Simulation summary

- CdLiPSe4(100) surface (space group I-4, tetragonal), t_film = 15.4 Å: DFT (PBEsol) IP 5.75 eV
- Al3ZnCo2 (space group P4/mmm, tetragonal): DFT (PBEsol) lattice parameter a 2.863 Å, c-axis length 9.087 Å, mass per unit volume 5.891 g/cc, average nearest-neighbour interatomic distance 2.473 Å, smallest interatomic separation 2.413 Å
- Zr2IrP (space group P21/m), (010) surface, 5.7 Å film: r²SCAN+rVV10 average DOS within approximately ±0.2 eV of the Fermi level 0.840 states/eV per atom
- Ni2LiIO6 (space group R3, rhombohedral), neutral Ni antisite on the I site, 40-atom supercell: PBEsol+DMFT largest lasting magnetic moment of any d shell in the paramagnetic regime 1.859 μB, largest instantaneous d-shell moment m_inst 1.910 μB
- Cd3Mg2S5(100) surface (space group Imm2, orthorhombic), t_film = 8.1 Å: r2SCAN meta-GGA IP 6.49 eV
- LiNbO3-type ZnGeO3 (space group R3c), Se substituting for Ge, 1 in 8: r²SCAN+D3(BJ) energy of substitution 4.88 eV
- Ni2Pt5Co2Fe(110) surface (space group P2/m, monoclinic), t_film = 4.6 Å: PET-OMat-S (machine-learned potential) specific surface energy 2.00 J/m^2
- VSr2N3 (space group C2/c, monoclinic): PBEsol+DMFT largest lasting magnetic moment of any d shell in the paramagnetic regime 0.000 μB, largest instantaneous d-shell moment m_inst 1.606 μB
- Ti4GeSi(101) surface (space group P4/mcc, tetragonal), t_film = 9.6 Å: r2SCAN meta-GGA average DOS within approximately ±0.2 eV of the Fermi level 0.731 states/eV per atom
- Ni4PdCo2(11-20) surface (space group R3m, rhombohedral), t_film = 6.3 Å: DFT (PBEsol) average nearest-neighbour interatomic distance 2.367 Å, film thickness t from the outermost nuclear positions 5.548 Å, smallest interatomic separation 2.294 Å
- In4Rh2Sc3 (space group P-6, hexagonal), substitutional Ga on the In site (12-fold site), substitution level 1/12: r2SCAN meta-GGA average DOS within approximately ±0.4 eV of the Fermi level 0.509 states/eV per atom
- Ga2ZnHf (space group P4/mmm, tetragonal), neutral vacant Ga site, 32-atom supercell: r2SCAN meta-GGA average DOS within approximately ±0.4 eV of the Fermi level 0.248 states/eV per atom
- BaAgAsTe3 (space group P21/m), (110) surface, 7.8 Å film: r2SCAN meta-GGA average nearest-neighbour interatomic distance 2.806 Å, film thickness t from the outermost nuclear positions 6.794 Å, smallest interatomic separation 2.601 Å
- Ga2AgSe4 (space group I-4, tetragonal), substitutional Al on the Ga site (site 1 of 2), substitution level 1/10: DFT (PBEsol) average DOS within approximately ±0.4 eV of the Fermi level 0.633 states/eV per atom
- Y2Pt3CuGe4 (space group P-4m2), neutral Y vacancy, 30-atom cell: r2SCAN meta-GGA average DOS within approximately ±0.4 eV of the Fermi level 0.431 states/eV per atom
- CrZrCN (space group R3m), neutral Zr vacancy, 28-atom cell, from the pure elements: PET-OMat-S (machine-learned potential) (remark: not the ground state) E_f 5.17 eV
- TiHf7C8 (space group R-3m, rhombohedral), substitutional Zr on the Hf site (site 2 of 4), substitution level 1/21: DFT (PBEsol) energy of substitution 0.17 eV
- Ba2PbSc4O9 (space group R-3m): DFT-LDA electron effective mass m* 0.53 m_0
- β-Sr2SiO4 (space group P21/c), Ir substituting for Si, 1 in 4: HSE06 hybrid DFT lattice parameter a 5.804 Å, b 7.172 Å, c-axis length 11.31 Å, average distance from the dopant site to its 4 nearest neighbors 1.883 Å, lattice volume change on a per-atom basis 4.786 %
- SnHgLa4Mg2 (space group Pmmm, orthorhombic): HISS average DOS within approximately ±0.4 eV of the Fermi level 0.680 states/eV per atom
- ZrTe, neutral vacant Zr site in a sheet, 36-atom supercell: r2SCAN meta-GGA separation of the outermost nuclei along the surface normal 4.321 Å, average outward breathing displacement of the defect's nearest neighbours -0.035 Å, maximum change in position of a host atom 0.108 Å
- ZnCd2Mg2S5 (space group Cm, monoclinic), substitutional Ga on the Cd site (site 1 of 2), 25% Ga doping: r²SCAN+D3(BJ)-ATM calculated widest DOS gap near the Fermi level E_F 2.274 eV, calculated E_LUMO − E_HOMO 0.000 eV
- Ni4Co2Hf3Si6 (space group C2/m, monoclinic), substitutional Zn on the Ni site (site 1 of 2), substitution level 1/12: r2SCAN meta-GGA lattice parameter a 10.40 Å, b 3.714 Å, c-axis length 11.15 Å, average distance from the dopant site to its 4 nearest neighbors 2.348 Å, lattice volume change on a per-atom basis 0.568 %
- NiSiP2 (space group P-4m2, tetragonal), neutral vacant Si site, vs. pure elements, 32 atoms/cell: r²SCAN+rVV10 E_f 3.07 eV
- SrS2O6 (space group R3, rhombohedral): TASK (remark: doubtful) direction-averaged hole mass m_h (harmonic mean) 2.839 m_0
- In2Ni3Co3 (space group Fmmm, orthorhombic): SevenNet-0 (machine-learned potential) average volume per atom 13.1 Å³ per atom
- CrCuSr2O3S (space group P4/nmm, tetragonal): DFT (PBEsol) maximum spin magnetic moment on a single atom 2.335 μB
- MgSr5Ba3 (space group Imm2, orthorhombic): r2SCAN meta-GGA enthalpy of formation 0.03 eV/atom
- LaFe5Al7 (space group C2), Ru substituting for Fe (next to 7 Al and 3 Fe), 1 in 10: DFT (PBEsol) average DOS within approximately ±0.4 eV of the Fermi level 0.686 states/eV per atom, spin polarization near E_F -15.83 %, total spin moment m_s of the cell 14.47 μB, maximum spin magnetic moment on a single atom 2.051 μB
- Ag2MgSiTe4 (space group I-42m, tetragonal): DFT (PBEsol) (remark: without LO-TO splitting) highest phonon wavenumber at q = 0 (without LO–TO splitting) 348 cm-1
- HgCd2Mg2SeTe4 (space group C2, monoclinic): r2SCAN meta-GGA average volume per atom 33.1 Å³ per atom
- RuFrF6 (space group R-3m, rhombohedral), neutral interstitial Cu atom, 24-atom supercell: r2SCAN meta-GGA total spin moment m_s of the cell 8 μB, maximum spin magnetic moment on a single atom 1.824 μB